Computed values

* Mn3Ir2PdNi6 (Pmm2): r2SCAN meta-GGA mean density of states in a window of roughly ±0.4 eV centred on EF 0.754 states/eV per atom, DOS spin polarization near EF 0.35 %, maximum site-projected spin moment 3.698 μB
* Al3B3N4As2 (P3m1), -1.5% biaxial strain in the (0001) plane, other dimensions held: rSCAN mean density of states in a window of roughly ±0.4 eV centred on EF 0.093 states/eV per atom
* C10H4Bi2S2 (#14): PBEsol+D3 mean density of states in a window of roughly ±0.4 eV centred on EF 0.102 states/eV per atom
* SrMn2Al9 (#191): DFT-LDA mean density of states in a window of roughly ±0.4 eV centred on EF 0.561 states/eV per atom, DOS spin polarization near EF -22.32 %, maximum site-projected spin moment 1.154 μB